First-principles data

AgMo (Cmme) / MS2 (remark: doubtful: it includes the strain energy of another functional's geometry) / formation energy 0.26 eV per atom
Ge2N4Si (R3m) / PBEsol / hole mass (harmonic mean over directions) 0.683 m_e
CaClP (I4mm) / PBE (remark: doubtful: so small a gap may close between the k-points) / calculated band gap 0.04 eV
NbSi4Ti2Zr (Cmmm) / PET-OMat-S (machine-learned potential) / volume 16.0 Å³ per atom